DFT results

At the r²SCAN level, the V(Li) (q = 0) defect in Li-Mg-Pt compound LiMg₂Pt (Fm-3m) (relative to the pure elements, supercell of 32 atoms) shows an energy of formation of 0.46 eV.

At the r²SCAN level, a neutral Y vacancy in YAl2 (Fd-3m) (24-atom cell, Al-rich) shows an energy of formation of 0.43 eV.

According to GGA-PBEsol, a neutral O vacancy (next to 1 Nb) in Li2TaNbO6 (Amm2) (30-atom cell, from the pure elements) (remark: doubtful: it includes the strain energy of another functional's geometry) has an energy of formation of 5.47 eV.

At the GGA-PBE level, the Co(Si) (q = 0) defect (site 2 of 6) in Co₂PtNi₃Si₆ (cobalt platinum nickel silicide) (Pm) (relative to the pure elements, supercell of 24 atoms) shows an energy of formation of 1.61 eV.

According to GGA-PBEsol, the Ge(Si) (q = 0) defect (site 3 of 3) in NbTi₃Si₃Ge (Pm) (relative to the pure elements, supercell of 32 atoms) has an energy of formation of 0.26 eV.

At the GGA-PBE level, a neutral Si vacancy (site 3 of 6) in GeSi6C6Sn (Cm) (42-atom cell, from the pure elements) shows an energy of formation of 5.96 eV.

At the GGA-PBEsol level, the V(O) (q = 0) defect (site 1 of 2) in Mg₂GeSiO₆ (R3) (relative to the pure elements, supercell of 40 atoms) shows an energy of formation of 5.16 eV.

According to PET-OMat-S (machine-learned potential), the V(N) (q = 0) defect in AlN (aluminum nitride) (N-rich case, periodic cell with 48 atoms) has an energy of formation of 4.48 eV.

At the SevenNet-l3i5 (machine-learned potential) level, the Zr(V) (q = 0) defect in MgCu2-type ZrV₂ (V-rich case, periodic cell with 24 atoms) shows an energy of formation of 0.56 eV.

According to r²SCAN, a neutral O vacancy (site 1 of 6) in SnSiO4 (P2) (36-atom cell, from the pure elements) (remark: doubtful: it includes the strain energy of another functional's geometry) has an energy of formation of 4.21 eV.

At the r²SCAN level, the V(N) (q = 0) defect (site 3 of 6) in W₃Mo₅N₈ (tungsten molybdenum nitride) (Cm) (relative to the pure elements, supercell of 32 atoms) shows an energy of formation of 2.17 eV.

According to PET-OMAD-S (machine-learned potential), the Nᵢ (q = 0) defect in Au-Cu compound Au₂Cu (P-3m1) (Au-rich case, periodic cell with 27 atoms) has an energy of formation of 2.36 eV.